First-principles data

| Formula | Space group | System | Functional | Remark | Result |
|---|---|---|---|---|---|
| molybdenum disilicide | I4/mmm | Rh diffusion via vacancies, from Rh_Si plus V_Si, ground-state pair has Rh moved to the Mo sublattice, rich-limit chemical potentials from the elements or vanishing vacancy formation energy, competing compounds neglected | r2SCAN meta-GGA | this method missed its lab check; may not be converged with the cell's size; an upper bound; diffusion in real samples may be far faster | activation energy of diffusion with equilibrium vacancies (Mo-rich) 2.05 eV; activation energy of diffusion with equilibrium vacancies (Si-rich) 2.75 eV |
| titanium carbide | Fm-3m | Bi diffusion via vacancies, C sublattice, paired with V_C, rich limits at the elemental references or the onset of spontaneous vacancy formation, other compounds not considered | r2SCAN meta-GGA | this method missed its lab check; diffusion in real samples may be far faster | activation energy of diffusion with equilibrium vacancies (Ti-rich) 3.02 eV; activation energy of diffusion with equilibrium vacancies (C-rich) 3.82 eV |